With PET-MAD-S 1.6 (machine-learned potential), we obtain for Au$_{8}$Pd$_{4}$InBi$_{3}$ [I4/mmm, no. 139] a shear modulus (VRH average) of 9.95 GPa, a Young's modulus E in the Hill approximation of 29.02 GPa, a highest Γ-point phonon frequency of the simulation cell of 135.4 cm⁻¹ and a ΔE$_{mix}$ vs. P4/mmm Au$_{2}$PdIn and P4/mmm Au$_{2}$PdBi of 6.358 meV per atom.
Calculations on a 2D sheet of 4H-CdI$_{2}$ (2 layers) with PBE+D3(BJ) yield a m$_{h}$* (harmonic average over directions) of 0.631 mₑ.
Calculations on Ta$_{3}$Nb$_{3}$AsP$_{5}$ [Cm, no. 8] with r2SCAN yield an average bond length from P to its 6 closest atoms of 2.542 Å and an average bond length from As to its 6 closest atoms of 2.600 Å.
With r2SCAN, we obtain for a Si-for-Al substitution in YInScAlO$_{6}$ [R3, no. 146] (1 in 4) (remark: doubtful) a total magnetic moment per cell of 0.407 μ_B and a largest single-site spin moment (m$_{max}$) of 0.016 μ_B.
Calculations on the (100) surface plane of Sr$_{2}$ZrTiO$_{6}$ [I4/m, no. 87] (5.7 Å film) with PBE yield an ionization energy of 5.40 eV.
With LDA, we obtain for K$_{2}$Mg$_{2}$SbAs [Imma, no. 74] a mean atomic volume of 27.7 A^3/atom.
Calculations on the (100) surface plane of NbWSi$_{4}$ [Cmmm, no. 65] (9.1 Å film) with PBEsol yield a density of states within about 0.2 eV of the Fermi energy of 0.564 states/eV per atom.
With PBEsol, we obtain for the (010) surface plane of CrTaO$_{4}$ [Cmmm, no. 65] (9.8 Å film) an average distance from each atom to its closest neighbor of 1.937 Å, a geometric slab thickness excluding atomic radii of 9.061 Å and a shortest interatomic distance of 1.892 Å.